Computed values

BiCd$_{2}$O$_{6}$Sc in R3, No. 146, on the lattice of ScZn2BiO6 by HSE06 → calculated minimum direct band gap 3.330 eV
HfAgCu in I4mm by SevenNet-l3i5 (machine-learned potential) → second-order elastic constant C$_{44}$ 56.31 GPa, isotropic Poisson ratio (VRH) 0.390